Computed values

Formula & Space group & Functional & Shear modulus [GPa] & Young's modulus [GPa] \\
\hline
wolframite-type MnMoO4 & P2/c & r²SCAN & 49 & 131 \\
CdAu2SiS4 & P-4 & r²SCAN & 5 & 12 \\
ZnGa7 & Pm & r²SCAN & 39 & 98 \\
Mg$_3$Au$_4$Zn & P4/mmm & r²SCAN & 30 & 81 \\
KNaPbCd3O6 & P3112 & r²SCAN & 48 & 125 \\
YScPo$_2$ & P$\bar{3}$m1 & r²SCAN & 25 & 65 \\
V2Mo6MnFe & R3m & r²SCAN & 100 & 257 \\
MgHf$_2$Os & Fm$\bar{3}$m & r²SCAN & 68 & 177 \\
HgIBr & Cmc2$_1$ & r2SCAN+rVV10 & 6 & 14 \\
RbZr$_5$N$_6$ & P$\bar{3}$m1 & r²SCAN & 103 & 260 \\
KCa3Al3Ge3O14 & Cm & r²SCAN & 46 & 118 \\
Re$_8$BC & P$\bar{6}$m2 & r²SCAN & 203 & 519 \\
DyFeB$_4$ & Cmmm & r²SCAN & 192 & 439 \\
Nb2MnCo2NiSb3 & Imm2 & r²SCAN & 74 & 190 \\
In$_4$Ge$_4$O$_{13}$F & F$\bar{4}$3m & r2SCAN+rVV10 & 68 & 184 \\
Mg$_2$CdTe$_3$ & Imm2 & r2SCAN+rVV10 & 13 & 36 \\
CrFe$_2$B$_{12}$ & Pnnm & r²SCAN & 235 & 548 \\
Na$_9$CoSi$_6$O$_{18}$ & R$\bar{3}$ & r2SCAN+rVV10 & 67 & 166 \\
Ca$_3$In$_2$O$_4$ & P$\bar{3}$m1 & r²SCAN & 20 & 52 \\
AsOCl & P212121 & r2SCAN+rVV10 & 11 & 25 \\
BaBe$_4$As$_3$ & P4/mmm & PBEsol & 28 & 75 \\
KPb2MgZnV3O12 & Ibca & r2SCAN+U & 45 & 118 \\
Cu$_2$BeSiS$_4$ & Pmn2$_1$ & r²SCAN & 46 & 119 \\
Tb$_3$PSe$_2$ & Immm & r²SCAN & 52 & 130 \\